reaction Rh(acac)(cod)(g) + 63/4 O2(g) → Rh(s) + 11 CO2(g) + 2 CO(g) + 19/2 H2O(g), acac: acetylacetonate, cod: 1,5-cyclooctadiene by ωB97M(2) with measured sublimation enthalpies (remark: the same calculation in ωB97M-V missed its lab check) => reaction enthalpy at 298 K -66.61 eV
reaction Ni(EtCp)2(g) + 2 SiH4(g) → NiSi2(s) + 2 cyclo[C(CCH2)CHCHCHCH](g) + 7 H2(g) by ωB97M-V with measured sublimation enthalpies and rev-vdW-DF2's formation energy of the solid (remark: this method missed its lab check) => reaction enthalpy at 298 K 3.83 eV
overall ALD reaction Mo(CO)6(g) + 3 H2O2(g) → Mo(s) + 3 CO2(g) + 3 CO(g) + 3 H2O(g) by ωB97M-V with measured sublimation enthalpies (remark: this method missed its lab check) => reaction enthalpy at 298 K -9.81 eV
reaction Ru(MeCp)2(g) + 17 CH3CH2OH(g) → Ru(s) + 17 CH3CHO(g) + 12 CH4(g) by ωB97M-V with measured sublimation enthalpies (remark: this method missed its lab check) => reaction enthalpy at 298 K 1.13 eV
reaction IrCl(CO)3(g) + 1/4 [AlH(CH3)2]2(g) → Ir(s) + 1/2 Al(CH3)Cl2(g) + 3 CO(g) + 1/2 CH4(g) by CCSD(T) with measured sublimation enthalpies => reaction enthalpy at 298 K 0.02 eV
reaction Ti(N(CH3)2)4(g) + 4 SiH3Cl(g) → TiSi2(s) + 4 CH3NCH2(g) + 2 SiCl2(g) + 8 H2(g) by ωB97M(2) with measured sublimation enthalpies and rev-vdW-DF2's formation energy of the solid (remark: the same calculation in ωB97M-V missed its lab check) => reaction enthalpy at 298 K 6.63 eV
reaction 2 Ru(tmm)(CO)3(g) + 3 SiH4(g) → Ru2Si3(s) + 4 C2H2(g) + 6 CO(g) + 8 H2(g), tmm: trimethylenemethane by ωB97M(2) with measured sublimation enthalpies and rev-vdW-DF2's formation energy of the solid (remark: the same calculation in ωB97M-V missed its lab check) => reaction enthalpy at 298 K 8.21 eV
reaction MoO2Br2(g) + 5 SiH2I2(g) → MoSi2(s) + SiBr2(g) + 2 SiO(g) + 5 H2(g) + 5 I2(g) by CCSD(T) with measured sublimation enthalpies and rev-vdW-DF2's formation energy of the solid => reaction enthalpy at 298 K 7.48 eV
reaction Co(acac)3(g) + AlH3(N(CH3)3)(g) → CoAl(s) + 11/2 C2H4(g) + HCN(g) + 6 CO(g) + 5 H2(g), acac: acetylacetonate by ωB97M(2) with measured sublimation enthalpies and rev-vdW-DF2's formation energy of the solid (remark: the same calculation in ωB97M-V missed its lab check) => reaction enthalpy at 298 K 9.71 eV
reaction Co(CH2CHCH2)(CO)3(g) + 2 SiH3CH3(g) → CoSi2(s) + 3/2 C2H4(g) + C2H2(g) + 3 CO(g) + 9/2 H2(g) by ωB97M(2) with measured sublimation enthalpies and rev-vdW-DF2's formation energy of the solid (remark: the same calculation in ωB97M-V missed its lab check) => reaction enthalpy at 298 K 5.88 eV
RhAl deposition via RhCl(PF3)2(g) + 2 Al(CH3)3(g) → RhAl(s) + Al(CH3)2Cl(g) + 2 PF3(g) + 4 CH3(g) by ωB97M-V with measured sublimation enthalpies and rev-vdW-DF2's formation energy of the solid (remark: this method missed its lab check) => reaction enthalpy at 298 K 3.06 eV
reaction 3 MoCl4(g) + SiCl4(g) + 8 H2(g) → Mo3Si(s) + 16 HCl(g) by CCSD(T) with measured sublimation enthalpies and rev-vdW-DF2's formation energy of the solid => reaction enthalpy at 298 K -0.29 eV